Simulation summary

Task: estimate the r2SCAN result for cubic Li$_3$N$_3$U (space group Pm$\bar{3}$m, #221).
Answer: mean electron mass 0.70 electron masses

Q: What does r2SCAN give for orthorhombic Al$_4$FeNiY$_2$ (space group Amm2, #38)?
A: The mean Bader basin volume (Y) is 16.2 Å³, the mean Bader basin volume (Fe) is 26.8 Å³, the mean Bader basin volume (Ni) is 26.6 Å³ and the mean Bader basin volume (Al) is 14.7 Å³.

Task: estimate the r2SCAN result for orthorhombic Sr$_2$Zn (space group Pnma, #62).
Answer: plasma frequency 2.04 eV, rms Fermi velocity 2.71 ×10⁵ m/s, resistivity times mean free path 35.0 ×10⁻¹⁶ Ω m², lowest plasma frequency 1.47 eV, highest plasma frequency 2.72 eV and resistivity times mean free path along best axis 21.8 ×10⁻¹⁶ Ω m²

Task: estimate the r2SCAN result for FeRuIr3 (space group C2/m).
Answer: states at the Fermi level per eV per atom of its element (Fe 3d) 0.82, states at the Fermi level per eV per atom of its element (Ru 4d) 0.89 and states at the Fermi level per eV per atom of its element (Ir 5d) 0.66

Task: estimate the r2SCAN result for BaH4I2O10·2H2O (space group C2/c).
Answer: bulk modulus 43 GPa

Q: What does r2SCAN shifted to the HSE06 gap give for CeTlRbF6 (space group P42nm, no. 102)?
A: The refractive index at 589 nm (across c) is 1.56 and the refractive index at 589 nm (along c) is 1.58.

Task: estimate the r2SCAN+U+rVV10 result for trigonal Br$_9$Mn$_2$PbRb$_3$ (space group P$\bar{3}$m1, #164).
Answer: mean electron mass 0.39 electron masses

Task: estimate the r2SCAN result for LaPd2P2 (space group I4/mmm).
Answer: states at the Fermi level 0.29 per eV per atom

Task: estimate the r2SCAN+U+rVV10 shifted to the HSE06 gap result for trigonal Br$_2$Fe$_2$I$_6$Ni (space group P$\bar{3}$, #147).
Answer: refractive index at long wavelengths 2.30, electronic permittivity 5.28, refractive index at 589 nm 2.86, birefringence at long wavelengths 0.070, birefringence at 589 nm 0.225 and onset of direct absorption at 1 per μm 2.19 eV

Task: estimate the r2SCAN result for orthorhombic B$_{10}$CoY$_2$ (space group Pbam, #55).
Answer: states at the Fermi level per eV per atom of its element (Y 4d) 0.36, states at the Fermi level per eV per atom of its element (Co 3d) 0.64 and states at the Fermi level per eV per atom of its element (B 2p) 0.092

Q: What does r2SCAN+rVV10 give for C10H12MnN6O2Se2 (space group P21/c)?
A: The net moment is 0.00 μB per atom.

Q: What does HSE06 give for La2SbO5F (space group P21/c)?
A: The computed least direct gap is 5.72 eV, the computed band gap with spin-orbit coupling is 5.64 eV and the computed least direct gap with spin-orbit coupling is 5.71 eV.

Task: estimate the r2SCAN result for the 193Ir Mössbauer effect in rhombohedral IrLa$_6$Rh$_2$Ru (space group R3, #146).
Answer: isomer shift against Ir metal (Ir) 3.29 mm/s

Task: estimate the r2SCAN+U result for CaCrF5 (space group Immm).
Answer: nearest neighbours (Cr–F) 1.88 Å and nearest neighbours (Ca–F) 2.19 Å

Task: estimate the r2SCAN result for orthorhombic AlIn$_2$Ir$_2$NiTi$_3$ (space group Amm2, #38).
Answer: interband ε2 (0.5 eV) 7.3, interband ε2 (0.75 eV) 18, interband ε2 (1 eV) 44, interband ε2 (1.25 eV) 43, interband ε2 (1.5 eV) 40 and interband ε2 (2 eV) 27

Q: What does r2SCAN give for BaIr2Si9 (space group C2/c)?
A: The energy of formation is -0.43 eV per atom.

Task: estimate the r2SCAN+rVV10 shifted to the HSE06 gap result for orthorhombic AuBaScSe$_3$ (space group Cmcm, #63).
Answer: refractive index at long wavelengths 2.84, electronic permittivity 8.06, refractive index at 589 nm 3.20, birefringence at long wavelengths 0.189, birefringence at 589 nm 0.278 and onset of direct absorption at 1 per μm 1.78 eV

Task: estimate the r2SCAN result for orthorhombic In$_7$Ni$_5$Sc (space group Imm2, #44).
Answer: permittivity at 633 nm (ε1) 4.2 and permittivity at 633 nm (ε2) 20

Q: What does r2SCAN give for rhombohedral Ca$_3$F$_2$Nb$_4$O$_{12}$ (space group R$\bar{3}$m, #166)?
A: The elastic constant (C11) is 267 GPa, the elastic constant (C12) is 70.1 GPa, the elastic constant (C13) is 73.2 GPa, the elastic constant (C33) is 252 GPa, the elastic constant (C44) is 82.7 GPa and the elastic constant (C14) is 9.1 GPa.

Task: estimate the r2SCAN result for RbCr(SeO4)2 (space group P-3).
Answer: electron density of states mass 10 m_e, effective density of conduction states at 300 K 8.5e+20 per cm³, distance to the next conduction band of its spin 0.01 eV, hole mass 20 m_e, hole density of states mass 13 m_e and effective density of valence states at 300 K 1.2e+21 per cm³

Task: estimate the HSE06 result for orthorhombic CoGeTa (space group Pnma, #62).
Answer: computed band gap with spin-orbit coupling 0.00 eV

Task: estimate the r2SCAN result for orthorhombic IrTiZn (space group Cmcm, #63).
Answer: energy of formation -0.69 eV per atom

Task: estimate the r2SCAN result for Ti2FeNiIr2Al2 (space group P-4m2).
Answer: states at Fermi level with spin-orbit coupling 0.42 per eV per atom and cohesive energy with spin-orbit coupling 5.62 eV/atom

Task: estimate the r2SCAN+rVV10 result for the 121Sb Mössbauer effect in rhombohedral Cs$_2$HgRb$_2$Sb$_2$ (space group R$\bar{3}$m, #166).
Answer: isomer shift against InSb (Sb) 0.40 mm/s, quadrupole coupling (Sb) -10.45 mm/s, field gradient Vzz (Sb) 23.8 ×10²¹ V/m² and field gradient's asymmetry (Sb) 0.00